1. bare Pt(111), one impact of a neutral 6.8 eV Xe atom, incident at 30° from the normal, on a line that passes 0.68 Å from Pt at the top and 1.95 Å from Pt at the top, slab at 0 K, at the moment of the greatest force on the projectile: r2SCAN molecular dynamics (remark: one trajectory, not a mean) force on the projectile 16.6 eV/Å, distance from the projectile to the nearest Pt atom 2.08 Å, depth of the projectile (below the host's highest atom, negative above it) -1.84 Å, kinetic energy of the projectile 1.58 eV
2. H-passivated 2×1 Si(100) surface with each dimer atom capped by a single H, one impact of a neutral 50 eV Ar atom, incident along the normal, on a line that passes 1.92 Å from Si 1.2 Å below the top and 0.14 Å from Si 2.5 Å below the top, slab at 0 K, at the moment of the greatest force on the projectile: r2SCAN molecular dynamics (remark: one trajectory, not a mean) force on the projectile 70.9 eV/Å, distance from the projectile to the nearest Si atom 1.38 Å, kinetic energy of the projectile 16.10 eV